Calculated properties

Q: What does r2SCAN+rVV10 give for the band of the O-H stretch of hydrogen-bonded OH bonded to Si (2 modes per cell) at the reacting site before the step Hf-O-H* + AlMe3 → Hf-O-AlMe2* + CH4 (earlier: HfCl4 binds at O-H and loses Cl as HCl, then H2O replaces the grafted group's Cl with OH, releasing HCl (three times)) on hydroxylated α-cristobalite SiO$_2$(101) (single silanols, 4.9 OH/nm²) (slab model with a cell area of 1.6 nm²) (remark: such values missed their lab check in r2SCAN+rVV10)?
A: The lowest harmonic frequency in the band is 3330 cm⁻¹, the highest harmonic frequency in the band is 3359 cm⁻¹, the harmonic wavenumber for polarization perpendicular to the surface is 3355 cm⁻¹ and the harmonic frequency for in-plane polarization is 3336 cm⁻¹.